* HfNbTi2O8 (hafnium niobium titanium oxide) [Cmmm], (100) face, 9.9-Å-thick slab: HISS electronic density of states near the Fermi level (within about 0.2 eV) 0.083 states/eV per atom, spin polarization near EF 100 %, largest local spin magnetic moment μ_spin 0.763 Bohr magnetons
* NiSn [P6/mmm], (10-11) surface, 11.4 Å film: SG4 electronic density of states near the Fermi level (within about 0.2 eV) 0.630 states/eV per atom
* intermetallic Zr2Nb, (100) thin film, t ≈ 8 Å, outermost Nb atoms replaced with Mo: HSE electronic density of states near the Fermi level (within about 0.2 eV) 0.780 states/eV per atom
* Ta2Ti3C5 (tantalum titanium carbide) [Immm], (010) face, 4.4-Å-thick slab: GGA-PBEsol electronic density of states near the Fermi level (within about 0.2 eV) 0.422 states/eV per atom
* intermetallic TaW [Fd-3m], (311) face, 3.9-Å-thick slab: r2SCAN+rVV10 electronic density of states near the Fermi level (within about 0.2 eV) 1.133 states/eV per atom
* TaNb8, (100) film, about 10 Å thick: optPBE-vdW electronic density of states near the Fermi level (within about 0.2 eV) 0.969 states/eV per atom
* intermetallic TaRh [P4/mmm]: r2SCAN+SOC electronic density of states near the Fermi level (within about 0.2 eV) 0.724 states/eV per atom, Fermi velocity averaged over the Fermi surface 6.255 10⁵ m/s
* intermetallic Pt2Cu5 [C2/c], (001) face, 13.6-Å-thick slab: r²SCAN electronic density of states near the Fermi level (within about 0.2 eV) 0.375 states/eV per atom
* intermetallic AuAg4Sn, (010) thin film, ~9 Å thick, indexed on the ordered crystal's axes: GGA-PBEsol electronic density of states near the Fermi level (within about 0.2 eV) 0.355 states/eV per atom
* intermetallic DyNiIn2 [Cmcm], (010) face, 10.2-Å-thick slab: PBEsol+SOC electronic density of states near the Fermi level (within about 0.2 eV) 2.281 states/eV per atom, largest local spin magnetic moment μ_spin 4.507 Bohr magnetons, maximum absolute m_orb over all atomic sites 2.865 Bohr magnetons
* intermetallic Co3Ni [R-3m], (11-20) face, 3.7-Å-thick slab: r²SCAN electronic density of states near the Fermi level (within about 0.2 eV) 0.887 states/eV per atom, spin polarization near EF -71.18 %, largest local spin magnetic moment μ_spin 2.127 Bohr magnetons
* intermetallic TaNbMoCr [F-43m], (110) face, 6.6-Å-thick slab: GGA-PBEsol electronic density of states near the Fermi level (within about 0.2 eV) 1.217 states/eV per atom, spin polarization near EF 2.78 %, largest local spin magnetic moment μ_spin 1.518 Bohr magnetons